A Sn–vacancy defect pair (Sn_Ga–V_N) in α-GaN (charge +1, spin 1/2, about C1 symmetry, nucleus: Ga with 4 N at 1.94 to 1.96 Å, 5.18 Å from the atom with the most spin) was studied in HSE06 (remark: the isotropic part lacks core polarization), where its ⁶⁹Ga principal hyperfine coupling constant (smallest in magnitude) equals 45.1 MHz, its middle principal value of A(⁶⁹Ga) by magnitude equals 45.3 MHz and its principal value of A(⁶⁹Ga) with the greatest magnitude equals 55.4 MHz. An O atom (bonded to 4 In; 3.67 Å from the defect) at interstitial H (charge -1; as a hydroxyl; nearest metals In at 2.4 Å, In at 2.7 Å, In at 2.8 Å, In at 2.8 Å and Zn at 3.2 Å) in amorphous indium zinc oxide with an atomic In:Zn ratio of 5:1 was studied in HSE06 on r2SCAN geometries (remark: such values missed their lab check; a learned potential made the glass; it may ionize in a larger cell; metals trap two of the electrons, and in HSE06 such forms are almost never as stable as charge +1; includes a lasting rearrangement of the glass), where its ¹⁷O quadrupolar coupling constant C_Q equals 4.22 MHz. a free-standing (101) slab of tetragonal (P42/nmc) HfO2 with 6 cation layers (indexed on a 3.6 × 3.6 × 5.2 Å cell, with 2 H2O taken up on each face, doped with 2 Al for Hf and 1 O vacancy per 45 Å² cell, dopants in the second cation layer at the face with the lower vacuum level before doping) was studied in LDA on r2SCAN+rVV10 geometries (remark: the same calculation in r2SCAN+rVV10 missed its lab check; includes the doped film's leaving its phase), where its Al segregation energy with respect to the middle of the slab (negative values favor segregation) equals -0.004 eV per Al. Within r2SCAN+rVV10, the tetragonal polymorph of ZrO2 (P42/nmc) with 3.12% of its cation sites taken by Ba and 3.12% by W (zero stress, one Zr30BaWO64 special quasirandom structure (SQS)) (remark: not checked against measurements) is found to have a B_VRH of 171 GPa and a shear modulus G (VRH) of 59 GPa. Within PBEsol, zinc and hafnium co-doped AlN, hexagonal BN-like polymorph with planarity enforced, 8.33% and 8.33% of cation sites respectively (-3% biaxial strain relative to the wurtzite phase's (0001) plane, one Al40Zn4Hf4N48 SQS cell) (remark: not checked against measurements) is found to have a cell parameter a of 3.074 angstrom and a unit-cell parameter c of 4.739 angstrom. Within r2SCAN, an Al–Al defect pair (Al_Hf–Al_Hf) in monoclinic HfO2 (P2_1/c) (M_tot = 1 μ_B at q = +1, M_tot = 0 μ_B at q = 0) (remark: the same atoms are lower as another defect; from an extrapolated curve; such values missed their lab check) is found to have an E_rel (q = +1, from the q = 0 geometry) of 1.02 eV and a Huang–Rhys factor S for relaxation in charge state +1 from the geometry of charge state 0 of 33. an extra Ir atom in amorphous GeSe2 (Fermi level at mid-gap) was studied in HSE06 on r2SCAN geometries (remark: not checked against measurements; a learned potential made the glass; the guest binds to a flaw of the glass in some cells), where its energetically favoured charge state equals 1 e. Within PBEsol, antipolar orthorhombic (Pbca) ZrO2 with Tm on 12.5% of the cation sites and compensating vacancies on 3.12% of the O sites (stress-free, one quasi-random Zr28Tm4O62 cell) (remark: not checked against measurements) is found to have a smallest pseudocubic lattice constant of 5.076 angstrom, an intermediate pseudocubic lattice parameter of 5.119 angstrom and a longest pseudocubic lattice parameter of 5.243 angstrom.